Cl substituting for Al at the coincidence interface of RuAl(110) with Si-terminated 3C-SiC(111), one solute atom per 1.64 nm², matched at 13:20 surface cells, rotated by 16.1°, SiC strained by 0.8% and -1.3% by DFT (r2SCAN) (remark: not checked against measurements; an idealized interface, with no sites tried inside the SiC; the host has moments that may be an artifact) -> free-surface segregation energy from a substitutional site in bulk RuAl (negative if bound) (solute on the RuAl fracture surface) -3.78 eV